DFT results

According to MACE-MPA-0 (machine-learned potential), CoRuCaSi<sub>2</sub> (space group I-4m2, tetragonal) has a G<sub>VRH</sub> of 60.89 GPa, an E<sub>VRH</sub> of 153.3 GPa, an elastic tensor component C<sub>11</sub> of 184.7 GPa, an elastic tensor component C<sub>12</sub> of 80.09 GPa, an elastic tensor component C<sub>13</sub> of 68.65 GPa and an elastic tensor component C<sub>33</sub> of 154.7 GPa.
At the optB88-vdW level, ZnAuMg<sub>6</sub> (space group I4/mmm, tetragonal) (remark: doubtful: it includes the strain energy of another functional's geometry) shows a formation energy from the elements of -0.18 eV per atom.
At the SCAN level, CdZn<sub>3</sub>RhSc (space group R3m, rhombohedral) (remark: doubtful: it includes the strain energy of another functional's geometry) shows a ΔE<sub>mix</sub> vs. F-43m ScRhZn<sub>4</sub> and F-43m ScRhCd<sub>4</sub> of 43.46 meV/atom.
At the PBEsol level, Be<sub>4</sub>Li<sub>4</sub>AsP<sub>3</sub> (space group Imm2, orthorhombic) (remark: without LO-TO splitting) shows a highest phonon wavenumber at q = 0 (without LO–TO splitting) of 702 cm⁻¹.
At the HSE06 level, Mo<sub>4</sub>Mn (space group R-3m, rhombohedral) (remark: not the ground state; doubtful) shows an elastic tensor component C<sub>44</sub> of 93.34 GPa, a Poisson's ratio ν<sub>H</sub> in the Hill approximation of 0.331, a speed of sound (longitudinal, polycrystalline) of 5.864 km/s, a S-wave velocity of the polycrystalline material of 2.951 km/s and a Debye temperature Θ<sub>D</sub> from the average sound velocity of 396.1 K.
At the r2SCAN level, NiFe<sub>2</sub>Mn (space group R-3m, rhombohedral) shows a net spin moment of 2.48 Bohr magnetons per atom.
According to r2SCAN, LuY<sub>3</sub>O (space group Pm-3m, cubic) has an average DOS within approximately ±0.4 eV of the Fermi level of 1.104 states/eV per atom and a frequency of the highest optical mode at Γ in the computed cell of 274.8 cm⁻¹.
At the HISS+SOC level, AlIn<sub>4</sub>CuS<sub>8</sub> (space group P-42m, tetragonal) (remark: without LO-TO splitting) shows a highest phonon wavenumber at q = 0 (without LO–TO splitting) of 459 cm⁻¹.
At the PBEsol level, SrMgLaIn (space group P4mm) shows an elastic tensor component C<sub>13</sub> of 29.11 GPa, an elastic tensor component C<sub>33</sub> of 40.83 GPa, an elastic tensor component C<sub>44</sub> of 28.19 GPa, a direction-averaged Drude plasma frequency of 2.668 eV, a ħω_p,ab of 2.642 eV and a Drude ħω_p (c-axis component) of 2.721 eV.
At the SevenNet-l3i5 (machine-learned potential) level, AlCdB<sub>4</sub> (space group Immm, orthorhombic) shows an atomic volume of 10.3 Å3/atom.
At the PBEsol level, HfTaGa (space group Fmmm) shows a lowest optical phonon frequency at Γ (imaginary shown as negative) of 84.02 cm⁻¹, an electron-phonon interaction constant lambda of 0.241 and an electronic mean free path at T = 300 K of 8.980 nm.
According to PBEsol, AgRu<sub>2</sub>W (space group Ama2, orthorhombic) has a computed electronic band gap of 0.00 eV.
According to PBEsol, CaSiN<sub>2</sub> (space group I-42d, tetragonal) has a polarization-averaged long-wavelength refractive index of 2.251 and a birefringence Δn (n<sub>e</sub> − n<sub>o</sub>) of -0.033.
According to r2SCAN, Ag2CdSnSe4 (space group I-42m) has a formation energy from the elements of -0.41 eV per atom. In experiments on Ag2CdSnSe4 (orthorhombic, Cmc21), the formation enthalpy is -0.3897 eV/atom (298 K, EMF).
At the r2SCAN level, AlInCaTe<sub>4</sub> (space group P4/nbm, tetragonal) shows a computed direct band gap of 1.194 eV.
At the LDA level, MgZn<sub>6</sub>Y<sub>2</sub> (space group P-3m1, trigonal) shows an average DOS within approximately ±0.2 eV of the Fermi level of 0.705 states/eV per atom.
At the rSCAN level, Ta<sub>2</sub>Si<sub>3</sub>C<sub>5</sub> (space group P3m1, trigonal) (-1.5% [0001] uniaxial strain) shows an average DOS within approximately ±0.2 eV of the Fermi level of 0.268 states/eV per atom.
At the CHGNet 0.3.0 (machine-learned potential) level, ordered BeS<sub>0.5</sub>Se<sub>0.5</sub> (space group P-4m2, tetragonal) (+1.6% axial strain along [110] at fixed cross-section) shows an E<sub>strained</sub> − E<sub>unstrained</sub> of 1.358 meV/atom and a uniaxial stress σ (positive in tension) of 1.512 GPa.
According to HSE06, AgInSe2 (space group Pmn21) has an average DOS within approximately ±0.4 eV of the Fermi level of 0.038 states/eV per atom.
According to MS0, KTlIn2F4 (space group Pm) has a formation energy from the elements of -1.92 eV per atom.
According to r2SCAN, InPdTi (space group Cmcm, orthorhombic) (fixed HfPdIn cell) has a ⟨d<sub>NN</sub>⟩ of 2.808 Å and a ⟨d⟩ from the Ti site to its 13 NNs of 3.080 Å.
According to EAM (force field), Al<sub>2</sub>TiMg<sub>5</sub> (space group C222, orthorhombic) (remark: doubtful: it relaxed to a cell whose proportions differ from the given one's by over 8%) has an atomic volume of 20.2 Å3/atom.
According to HISS, HgPb<sub>2</sub>STe<sub>2</sub> (space group Imm2, orthorhombic) has a computed electronic band gap of 0.00 eV.
According to HSE03, In2Al2N3P (space group Cm) has an atomic volume of 15.0 Å3/atom.
At the r²SCAN+rVV10 level, Zn<sub>2</sub>PbSrO<sub>2</sub>S<sub>2</sub> (space group P3m1, trigonal) shows a lowest optical phonon frequency at Γ (imaginary shown as negative) of 44.32 cm⁻¹.
According to HSE06, AlBN<sub>2</sub> (space group R3m, rhombohedral) (-1.5% [0001] uniaxial strain) has a computed direct band gap of 5.277 eV.
According to PBEsol, antiperovskite PtCr<sub>3</sub>N (remark: not the ground state; doubtful) has a formation energy from the elements of -0.41 eV per atom.
At the B3LYP level, Zn<sub>2</sub>HgCdSe<sub>4</sub> (space group P3m1, trigonal) shows a computed direct band gap of 1.280 eV.
At the PBEsol level, Ca2Zn2OSe2F2 (space group I4/mmm) shows a G<sub>VRH</sub> of 32.06 GPa, an E<sub>VRH</sub> of 84.46 GPa, an elastic tensor component C<sub>11</sub> of 146.6 GPa, an elastic tensor component C<sub>12</sub> of 80.82 GPa and an elastic tensor component C<sub>13</sub> of 51.03 GPa.
According to LDA, Ga<sub>2</sub>ZnBaGe (space group I-4m2, tetragonal) has an average DOS within approximately ±0.2 eV of the Fermi level of 0.322 states/eV per atom.
According to LDA, Cd<sub>2</sub>BeSeTe<sub>2</sub> (space group P3m1, trigonal) has a Debye temperature Θ<sub>D</sub> from the average sound velocity of 173.1 K.
At the PBEsol level, Si<sub>2</sub>ClF<sub>5</sub> (space group I4mm, tetragonal) shows a ρ of 1.853 g/cm³, an a-axis lattice constant of 5.531 Å and a ⟨d⟩ from the Si site to its 5 NNs of 1.951 Å.